Calculations on an arsenic-for-germanium substitution (As_Ge) in Rh₃La₂Ge (space group R3̄m, rhombohedral) (substituted fraction x = 1/4) with HSE12 yield a density of states within about 0.4 eV of the Fermi level of 0.358 states/eV per atom.
Calculations on W₄ZrHf (space group F4̄3m, cubic) with optB88-vdW yield a volume of 18.4 Å³ per atom.
With DFT (PBEsol), we obtain for a neutral Nb-on-Rh antisite in Nb2RhCo2 (space group P4/mbm) (30-atom cell, from the pure elements) a defect formation energy of 0.77 eV.
Calculations on the Rh₂Ir₇(112̄0) surface (space group P3̄1m, trigonal) (4.7 Å thin film) with vdW-DF2 yield a work function of 5.21 eV.
With r2SCAN meta-GGA, we obtain for GaZn₃Sr (space group I4mm, tetragonal) a lattice constant a of 4.328 Å and a lattice constant c of 10.71 Å.
Calculations on the Ni₇Co₂Fe₃(001) surface (space group C2, monoclinic) (6.0 Å thin film) with DFT (PBEsol) yield a density of states within about 0.2 eV of the Fermi level of 1.104 states/eV per atom and a largest spin moment on one atom of 2.860 μB.
With HLE17, we obtain for a neutral P interstitial in Y2Ir5P2 (space group P4/mmm) (36-atom cell) a density of states within about 0.4 eV of the Fermi level of 0.377 states/eV per atom.
Calculations on Cl substituting for O (site 1 of 4) in Bi2Fe4O9 (space group Pbam) (1 in 18) with DFT-LDA (remark: not the ground state; doubtful: the moment doesn't fit the electron count, so bands are partly filled on this k-mesh) yield a net spin moment of the cell of 38.89 μB and a largest spin moment on one atom of 4.106 μB.
With HSE06 hybrid DFT, we obtain for the CoLa₂Si(112̄0) surface (space group R3m, rhombohedral) (8.1 Å thin film) an electron affinity of 2.88 eV.
Calculations on the Al₄Mo(100) surface (space group I4/m, tetragonal) (9.8 Å thin film) with r2SCAN meta-GGA yield a density of states within about 0.2 eV of the Fermi level of 0.453 states/eV per atom.
Calculations on VNb₃O₁₀ (space group Pm, monoclinic) with r2SCAN+rVV10 yield a mean electron mass of 2.13 electron masses.
Calculations on VZrHfTe₄Se₂ (space group P1, triclinic) with r2SCAN+D3(BJ) yield an energy of formation of -0.95 eV per atom.
Calculations on the CoRh₂Se₆(110) surface (space group C2/m, monoclinic) (3.6 Å thin film) with DFT (PBEsol) yield a mean distance to the nearest neighbour of 2.300 Å, a distance between the film's outermost nuclei of 2.228 Å and a shortest distance between two atoms of 2.260 Å.
Calculations on Bi₂STeI₂ (space group Pm, monoclinic) with HSE06+D3 yield a theoretical band gap of 1.89 eV.
Calculations on the GaNi₂Ti₂(101) surface (space group P4/mbm, tetragonal) (9.6 Å thin film) with DFT-LDA (remark: doubtful: it includes the strain energy of another functional's geometry) yield a surface energy of 2.40 J/m².
Calculations on the AgAu₄Pt(010) surface (space group Cmc2₁, orthorhombic) (14.8 Å thin film) with rMS-RPBEl yield a work function of 4.92 eV.
With DFT (PBEsol), we obtain for the (110) surface of Sr4GaBi (space group C2/c) (15.1 Å film) (remark: doubtful: a label or description may not fit the structure that was computed) a surface energy of 0.40 J/m².
With DFT (PBEsol), we obtain for NbTa₂C₃ (space group Cmcm, orthorhombic) an energy of formation of -0.67 eV per atom.
Calculations on Au₂NbZr₅ (space group P4̄m2, tetragonal) with DFT-LDA yield a density of states within about 0.4 eV of the Fermi level of 0.942 states/eV per atom.
With r2SCAN+SOC, we obtain for an indium-for-germanium substitution (In_Ge) (site 3 of 10) in Ge₁₀Si₅C (space group Pm, monoclinic) (substituted fraction x = 1/20) (remark: doubtful: it includes the strain energy of another functional's geometry) a substitution energy of 0.70 eV.
With SevenNet-l3i5+D3(BJ) (machine-learned potential), we obtain for a neutral S-on-Se antisite (site 4 of 7) in Sn2Ge2SSe7 (space group P3m1) (36-atom cell, from the pure elements) a defect formation energy of -0.28 eV.
With HSE06 hybrid DFT, we obtain for the (10-10) surface of Zr2NiP2 (space group P63/mmc) (13.0 Å film) (remark: doubtful: it includes the strain energy of another functional's geometry) a surface energy of 2.33 J/m².
With DFT (PBEsol), we obtain for the (010) surface of MnNi5 (space group Cmmm) (5.2 Å film) a mean distance to the nearest neighbour of 2.414 Å, a distance between the film's outermost nuclei of 3.345 Å and a shortest distance between two atoms of 2.413 Å.
With DFT (PBEsol), we obtain for the (11-20) surface of Ce2O2S (space group P-3m1) (5.9 Å film) a density of states within about 0.2 eV of the Fermi level of 2.642 states/eV per atom, a spin polarisation near the Fermi level of 87.98 % and a largest spin moment on one atom of 0.713 μB.
With BEEF-vdW, we obtain for a film with its surfaces parallel to the (100) planes of Al₂Mo₂Ti (thickness: approx. 10 Å, indexing: ordered cell) a work function of 4.45 eV.
Calculations on Al₂Ga₆NP₇ (space group Pm, monoclinic) with r2SCAN meta-GGA yield a lattice constant a of 9.238 Å, a lattice constant b of 3.786 Å and a lattice constant c of 9.252 Å.
Calculations on the Rh₅HfY₄(110) surface (space group P4/mmm, tetragonal) (4.7 Å thin film) with DFT (PBEsol) yield a work function of 3.45 eV.
Calculations on the ZnTiZr₄(101) surface (space group P4/mmm, tetragonal) (6.0 Å thin film) with GAM yield a density of states within about 0.2 eV of the Fermi level of 1.403 states/eV per atom.
Calculations on CsBrClF (space group P63mc) with SevenNet-l3i5+D3(BJ) (machine-learned potential) yield an energy of formation of -1.58 eV per atom.
When KUO3 (Pm-3m) is measured, a = 4.29 Å (perovskite). With DFT (PBEsol), we obtain for KUO3 (space group Pm-3m) a lattice constant a of 4.285 Å, a density of 6.862 g/cm³, a mean distance to the nearest neighbour of 2.320 Å and a mean distance from K to its 12 nearest neighbours of 3.030 Å.
With HSE06 hybrid DFT, we obtain for Al₃CuNi₂ (space group P4/mmm, tetragonal) a density of states within about 0.4 eV of the Fermi level of 0.218 states/eV per atom.
With rev-vdW-DF2, we obtain for a neutral Te vacancy (site 2 of 7) in Cd3Zn4Te7 (space group P1) (42-atom cell, from the pure elements) (remark: doubtful: it includes the strain energy of another functional's geometry) a defect formation energy of 2.32 eV.